Computed values

| Formula | Symmetry | Method | Remark | Result |
|---|---|---|---|---|
| TeS | P1, No. 1 | DFT-HSE06 | - | theoretical direct gap Eg^dir 1.81 eV; theoretical Eg (with SOC) 1.32 eV; theoretical minimum vertical band gap in the presence of SOC 1.70 eV |
| Sr6CaHf(BO3)6 | R-3, No. 148 | DFT-HSE06 | - | theoretical direct gap Eg^dir 6.50 eV; theoretical Eg (with SOC) 6.45 eV; theoretical minimum vertical band gap in the presence of SOC 6.49 eV |
| LiNpNSe | R-3m, No. 166 | DFT-HSE06 | - | theoretical direct gap Eg^dir 1.88 eV |
| Sb2TeSe2 | R3m | GW (G0W0@r²SCAN) | - | theoretical direct gap Eg^dir 0.61 eV; spectral weight of the quasiparticle peak at the VBM 0.76; quasiparticle renormalization factor Z at the CBM 0.77; theoretical Eg (with SOC) 0.28 eV; theoretical minimum vertical band gap in the presence of SOC 0.28 eV |
| V7O13 | P1 | r²SCAN+U | - | theoretical direct gap Eg^dir 0.27 eV |
| Ca2Ti6O11N2 | Cm | DFT-HSE06 | - | theoretical direct gap Eg^dir 3.24 eV; theoretical Eg (with SOC) 2.95 eV |
| CsSmSiS4 | P2_12_12_1, No. 19 | DFT-HSE06 | 4f levels left out | theoretical direct gap Eg^dir 3.84 eV |
| Ba2Ca2OSe2F2 | I4/mmm, No. 139 | DFT-HSE06 | - | theoretical direct gap Eg^dir 4.33 eV; theoretical Eg (with SOC) 4.12 eV |
| BiInBr6 | C2 | DFT-HSE06 | - | theoretical direct gap Eg^dir 3.81 eV; theoretical Eg (with SOC) 2.89 eV; theoretical minimum vertical band gap in the presence of SOC 3.16 eV |
| Tb2Te3 | Fddd | DFT-HSE06 | 4f levels left out | theoretical direct gap Eg^dir 1.06 eV; theoretical Eg (with SOC) 0.75 eV; theoretical minimum vertical band gap in the presence of SOC 0.75 eV |
| Rb3SmBi2Te6 | C2/m, No. 12 | DFT-HSE06 | 4f levels left out | theoretical direct gap Eg^dir 2.45 eV |
| KTlAgBr6 | C2 | DFT-HSE06 | - | theoretical direct gap Eg^dir 1.30 eV; theoretical Eg (with SOC) 1.13 eV |
| TlGdCu2F8 | I422, No. 97 | DFT-HSE06 | - | theoretical direct gap Eg^dir 3.82 eV; theoretical Eg (with SOC) 3.79 eV |
| K2ThCl8 | C2/m | DFT-HSE06 | - | theoretical direct gap Eg^dir 4.42 eV; theoretical Eg (with SOC) 4.42 eV; theoretical minimum vertical band gap in the presence of SOC 4.42 eV |
| GaTa2V2Se8 | Imm2 | DFT-HSE06 | - | theoretical direct gap Eg^dir 1.11 eV |
| Mn3Fe2W(PO4)6 | P1, No. 1 | DFT-HSE06 | - | theoretical direct gap Eg^dir 1.62 eV; theoretical Eg (with SOC) 1.61 eV |